DFT results

* C₃H₃N₃S₃ (P1̄), at 1 GPa: HSE06+D3(BJ) (remark: without LO-TO splitting) top optical phonon 3386 cm⁻¹
* ZnY₂GeN₄ (I4̄2m): vdW-DF2 (remark: without LO-TO splitting) top optical phonon 606 cm⁻¹
* Pt2NiAgCu8 (P2/m): EAM (force field) (remark: without LO-TO splitting) top optical phonon 268 cm⁻¹
* SnGeSi₄N₈ (I4̄): PBEsol (remark: without LO-TO splitting) top optical phonon 950 cm⁻¹
* BaIn₆Si₂ (P4/mmm): PET-OMAD-S (machine-learned potential) (remark: without LO-TO splitting) top optical phonon 349 cm⁻¹
* Al₂ZnN (Cmcm): PET-OMat-S (machine-learned potential) (remark: without LO-TO splitting) top optical phonon 503 cm⁻¹
* Ni3Ag (Pm-3m): EAM (force field) (remark: without LO-TO splitting) top optical phonon 255 cm⁻¹
* Ba₂Ag₂ZnO₂Se₂ (I4/mmm): r2SCAN+D3(BJ) (remark: without LO-TO splitting) top optical phonon 387 cm⁻¹
* Cd₆SSeTe₄ (P3m1): Stillinger-Weber (force field) (remark: without LO-TO splitting) top optical phonon 334 cm⁻¹
* Ta₂S₅ (C2/c): MACE-MPA-0 (machine-learned potential) (remark: without LO-TO splitting) top optical phonon 431 cm⁻¹
* ScHf₂NbO₈ (I4̄m2): MACE-MPA-0+D3(BJ) (machine-learned potential) (remark: without LO-TO splitting) top optical phonon 957 cm⁻¹
* Mg₂La₃YO₈ (Amm2): MACE-MPA-0 (machine-learned potential) (remark: without LO-TO splitting) top optical phonon 699 cm⁻¹